First-principles data

Sb2AsP (Cm) / r²SCAN+rVV10 / number of 4p electrons per arsenic atom in filled states 3.5 / occupied As 4p band center relative to the valence band maximum -3.28 eV / number of 3p electrons per phosphorus atom in filled states 3.6 / occupied P 3p band center relative to the valence band maximum -3.35 eV
Cu2Cr3SnS8 (R-3m) / r²SCAN / number of 5p electrons per tin atom in filled states 2.0 / number of 3p electrons per sulfur atom in filled states 4.7 / mean energy of the filled sulfur 3p states measured from the Fermi level -3.22 eV
CsKTl2Cl8 (I-4) / r²SCAN+rVV10 / number of 6p electrons per thallium atom in filled states 1.3 / number of 3p electrons per chlorine atom in filled states 5.5 / occupied Cl 3p band center relative to the valence band maximum -0.88 eV
C26H48Cl2P2Pd (P1) / r²SCAN+rVV10 / number of 3p electrons per chlorine atom in filled states 5.6 / occupied Cl 3p band center relative to the valence band maximum -1.10 eV
HfIrAl (P-62m) / r²SCAN / number of 5d electrons per hafnium atom in filled states 3.0 / mean energy of the filled hafnium 5d states measured from the Fermi level -2.94 eV / number of 5d electrons per iridium atom in filled states 8.0 / mean energy of the filled iridium 5d states measured from the Fermi level -3.32 eV / number of 3p electrons per aluminum atom in filled states 2.3 / mean energy of the filled aluminum 3p states measured from the Fermi level -3.51 eV
RaB4S7 (Pmn21, no. 31) / r²SCAN / number of 2p electrons per boron atom in filled states 2.3 / number of 3p electrons per sulfur atom in filled states 4.4 / occupied S 3p band center relative to the valence band maximum -3.01 eV
calcium aluminum telluride CaAl4Te7 (Pmn21, no. 31) / r²SCAN+rVV10 / number of 3p electrons per aluminum atom in filled states 1.8 / number of 5s electrons per tellurium atom in filled states 1.7 / occupied Te 5s band center relative to the valence band maximum -10.48 eV / number of 5p electrons per tellurium atom in filled states 4.5 / occupied Te 5p band center relative to the valence band maximum -1.88 eV
gadolinium iron cobalt silicide GdFeCoSi2 (I-4m2, no. 119) / r²SCAN / number of 5d electrons per gadolinium atom in filled states 2.3 / mean energy of the filled gadolinium 5d states measured from the Fermi level -2.94 eV / number of 4f electrons per gadolinium atom in filled states 7.0 / mean energy of the filled gadolinium 4f states measured from the Fermi level -4.82 eV / number of 3d electrons per iron atom in filled states 7.0 / mean energy of the filled iron 3d states measured from the Fermi level -1.81 eV